Calculated properties

crystal	functional	remark	result
Zr vacancy in freestanding monolayer 1T-ZrSe2	rev-vdW-DF2	depends on the cell's size; not checked against measurements	neutral formation energy referenced to hcp Zr 5.84 eV; E_form of the neutral defect, Zr-rich 5.84 eV; E_form of the neutral defect, Se-rich 1.95 eV
isolated iron adatom on an unsupported 2H-MoS2 monolayer	r2SCAN+rVV10	not checked against measurements	ΔHf(q = 0) vs bcc Fe 2.81 eV
oxygen adatom on free-standing single-layer 1T-PtSe2	rev-vdW-DF2	not checked against measurements	formation energy of the neutral defect relative to gas-phase O2 -0.66 eV
adjacent V_Mo–H_ad pair in a free-standing 2H-MoTe2 monolayer	HSE06	the same atoms are lower as another defect; not checked against measurements	formation energy when neutral (from H2 gas and bcc Mo) 4.22 eV
P_Se in free-standing monolayer 2H-WSe2	HSE06	not checked against measurements	formation energy when neutral (from black P and solid Se) 1.58 eV
N_S defect in freestanding single-layer 2H-WS2 at +2% biaxial strain	HSE06	a lower bound, as the guest's own compounds aren't counted; not checked against measurements	formation energy of the neutral defect under W-rich conditions, with μ_N referenced to N2 gas 0.84 eV; formation energy of the neutral defect under S-rich conditions, with μ_N referenced to N2 gas 2.19 eV
O_ad on free-standing ML BiOCl	r2SCAN+rVV10	the same atoms are lower as another defect; not checked against measurements	formation energy of the neutral defect relative to gas-phase O2 2.39 eV
titanium adatom on free-standing single-layer 1T-HfS2	HSE06	not checked against measurements	neutral formation energy referenced to hcp Ti 0.61 eV
interstitial W inside the layer of free-standing Janus 2H-WSSe monolayer	HSE06	the same atoms are lower as another defect; not checked against measurements	ΔHf(q = 0) vs bcc W 6.06 eV
Sb replacing one Sn atom in isolated 1L puckered SnS	r2SCAN+rVV10	not checked against measurements	q = 0 formation energy w.r.t. solid Sb and α-Sn 1.48 eV
O_Se in free-standing monolayer 2H-MoSe2	r2SCAN+rVV10	a lower bound, as the guest's own compounds aren't counted; not checked against measurements	formation energy of the neutral defect under Mo-rich conditions, with μ_O referenced to O2 gas -2.57 eV; formation energy of the neutral defect under Se-rich conditions, with μ_O referenced to O2 gas -1.55 eV
free-standing monolayer h-BN hosting Ga at one B site beside one missing N atom	rev-vdW-DF2	a lower bound, as the guest's own compounds aren't counted; not checked against measurements	E^f[D^0] at the B-rich limit, with solid Ga as the Ga reservoir 5.63 eV; E^f[D^0] at the N-rich limit, with solid Ga as the Ga reservoir 5.63 eV
Ga_Sn defect in a free-standing 1T-SnSe2 monolayer	r2SCAN+rVV10	not checked against measurements	q = 0 formation energy w.r.t. solid Ga and α-Sn 0.88 eV
Ti_S defect in a free-standing 1T-SnS2 monolayer	r2SCAN+rVV10	the same atoms are lower as another defect; a lower bound, as the guest's own compounds aren't counted; not checked against measurements	neutral defect formation energy under Sn-rich conditions, with μ_Ti referenced to hcp Ti 1.26 eV; neutral defect formation energy under S-rich conditions, with μ_Ti referenced to hcp Ti 1.95 eV
Sn on Ga's site in free-standing monolayer GaTe	rev-vdW-DF2	a lower bound, as the guest's own compounds aren't counted; not checked against measurements	zero-charge defect formation energy, gallium-rich growth conditions, α phase of tin as reference 1.11 eV; zero-charge defect formation energy, tellurium-rich growth conditions, α phase of tin as reference 0.54 eV
Cu substituting for Pd in freestanding pentagonal-structured monolayer PdSe2	rev-vdW-DF2	a lower bound, as the guest's own compounds aren't counted; not checked against measurements	formation energy of the neutral defect, Se-rich, relative to face-centred cubic Cu 0.56 eV; formation energy of the neutral defect, Pd-rich, relative to face-centred cubic Cu 0.94 eV
N on an outer site of S in free-standing monolayer TiS3	rev-vdW-DF2	a carrier spreads over the cell; a lower bound, as the guest's own compounds aren't counted; not checked against measurements	formation energy of the neutral defect under Ti-rich conditions, with μ_N referenced to N2 gas 0.20 eV; formation energy of the neutral defect under S-rich conditions, with μ_N referenced to N2 gas 1.59 eV
In-substitutional Na in freestanding ML InSe	HSE06	the same atoms are lower as another defect; a lower bound, as the guest's own compounds aren't counted; not checked against measurements	formation energy in charge state 0, In-rich conditions, with Na in equilibrium with bcc Na 0.91 eV; formation energy in charge state 0, Se-rich conditions, with Na in equilibrium with bcc Na -0.38 eV
Bi on Se's site in free-standing monolayer SnSe (puckered)	HSE06	a lower bound, as the guest's own compounds aren't counted; not checked against measurements	E^f[D^0] at the Sn-rich limit, with solid Bi as the Bi reservoir 1.16 eV; E^f[D^0] at the Se-rich limit, with solid Bi as the Bi reservoir 1.95 eV
Ga replacing one Ge atom in isolated 1L puckered GeSe	r2SCAN+rVV10	not checked against measurements	formation energy when neutral (from solid Ga and diamond-structure Ge) 0.02 eV
substrate-free 1L black phosphorus (phosphorene) with one adsorbed Sb atom	HSE06	not checked against measurements	E_f(q = 0), referenced to bulk Sb 1.94 eV
Al on Ga's site in free-standing monolayer GaS	r2SCAN+rVV10	not checked against measurements	formation energy when neutral (from fcc Al and solid Ga) -0.56 eV
Ta_Hf defect in a free-standing 1T-HfSe2 monolayer	r2SCAN+rVV10	a lower bound, as the guest's own compounds aren't counted; not checked against measurements	formation energy in charge state 0, Hf-rich conditions, with Ta in equilibrium with bcc Ta 2.40 eV; formation energy in charge state 0, Se-rich conditions, with Ta in equilibrium with bcc Ta -2.00 eV